Calculations on ScCo2BSi (I4mm) with PET-OMat-S (machine-learned potential) yield an elastic constant C44 of 109.3 GPa, a Poisson's ratio (Hill average) of 0.253, a longitudinal speed of sound in a polycrystal of 7.495 km/s, a transverse speed of sound in a polycrystal of 4.310 km/s and an elastic Debye temperature of 625.6 K.

Calculations on an isolated sheet of ZrReSe4 with r2SCAN+D3(BJ)-ATM yield a work function of 5.5 eV.

Calculations on W2Mo3S6Se4 (Cm) with r2SCAN+D3(BJ) yield a volume of 19 Å³ per atom.

With HISS+SOC, we obtain for the (010) surface of WRuCu2Al6 (Amm2) (4.3 Å film) a computed band gap of 0.0 eV.

With r2SCAN meta-GGA, we obtain for a neutral P vacancy defect (site 3 of 4) in Al5P4As (Cm) (50-atom simulation cell) a net spin moment of the cell of 1 μB and a largest spin moment on one atom of 0.127 μB.

With DFT (PBEsol), we obtain for the SrYAgSTe2 (010) surface (Cmcm) (21.4 Å thick) an electron affinity of 2.5 eV.

With HSE06 hybrid DFT, we obtain for a neutral Eu vacancy defect in EuMoO4Cl (C2/m) (28-atom simulation cell) (remark: doubtful) a computed widest gap near the Fermi level of 2.492 eV.

Calculations on La3Pt2NiZnSn2 (Amm2) with DFT (PBEsol) yield a density of states within about 0.2 eV of the Fermi level of 0.618 states/eV per atom, a shear modulus (Hill average) of 38.97 GPa, a Young's modulus (Hill average) of 103.0 GPa, a Poisson's ratio (Hill average) of 0.322, a longitudinal speed of sound in a polycrystal of 3.874 km/s and a transverse speed of sound in a polycrystal of 1.987 km/s.

With DFT (PBEsol), we obtain for a Zr dopant on a Hf site (site 2 of 2) in Hf4GaSnN2 (P-6m2) (1 out of 16) a substitution energy of -0.1 eV.

Calculations on Ta2RuCN2 (Pm) with DFT (PBEsol) yield a computed band gap of 0.0 eV.

With DFT (PBEsol), we obtain for the TiNi4Cu3 (100) surface (I4/mmm) (3.6 Å thick) a surface energy of 2.2 J/m².

With rev-vdW-DF2, we obtain for the (10-11) surface of IrPt2Sn4 (R-3m) (10.9 Å film) a density of states within about 0.2 eV of the Fermi level of 0.474 states/eV per atom.

With r2SCAN meta-GGA, we obtain for the MnCo5Ga6 (001) surface (Immm) (18.0 Å thick) a work function of 4.6 eV.

Calculations on La2Co3RhPt6 (C2/m) with DFT (PBEsol) (remark: not the ground state) yield a density of states within about 0.4 eV of the Fermi level of 1.097 states/eV per atom, a spin polarisation near the Fermi level of -34.59 %, a shear modulus (Hill average) of 72.01 GPa, a Young's modulus (Hill average) of 189.7 GPa, a largest spin moment on one atom of 1.594 μB and an energy of mixing from LaRh2Pt3 and LaCo2Pt3 in the Cmmm structure of 10.65 meV/atom.

With HSE06 hybrid DFT, we obtain for a neutral Zr vacancy defect (next to 1 Sc, 12 Zn and 3 Zr) in ScZr3Zn8 (P3m1) (36-atom supercell, referenced to the pure elements) (remark: doubtful: it includes the strain energy of another functional's geometry) a formation energy of 1.6 eV.

With HSE06 hybrid DFT, we obtain for Bi substituting for Si in Cu2ZnSiS4 (Pc) (1 in 4) a computed widest gap near the Fermi level of 1.925 eV, a computed gap between filled and empty levels of 0.615 eV, a net spin moment of the cell of 1 μB and a largest spin moment on one atom of 0.158 μB. In the lab, undoped Cu2ZnSiS4 (wurtz-stannite, Pmn21) shows a band gap of 3.1 eV (indirect, E parallel to c, extrapolated to 0 K).